{"compound": "C", "space_group": "Fd-3m", "system": "Pt on C's site, charge -2, spin 1, about C3v symmetry, nucleus: C with 4 C at 1.54 to 1.56 Å, 2.98 Å from the atom with the most spin, mean of 3 alike", "method": "PBEsol on HSE06 geometries", "remark": "the ground state is unsure", "A_iso(¹³C) [MHz]": 3.95, "axial component b of the carbon-13 hyperfine tensor (A∥ = a + 2b) [MHz]": -0.42, "spin-up minus spin-down electron count in the atom's Voronoi cell [electrons]": 0.016}
{"compound": "4H-silicon carbide", "system": "Os_Si, 4H polytype, charge +2, spin 1, on the quasi-cubic site of Si, about C3v symmetry, nucleus: C with 3 Si at 1.92 to 1.94 Å and 1 Os at 1.94 Å, 1.94 Å from the atom with the most spin, mean of 3 alike", "method": "DD-PBE0 on HSE06 geometries", "A_iso(¹³C) [MHz]": -8.80, "axial component b of the carbon-13 hyperfine tensor (A∥ = a + 2b) [MHz]": -1.94, "spin-up minus spin-down electron count in the atom's Voronoi cell [electrons]": 0.072}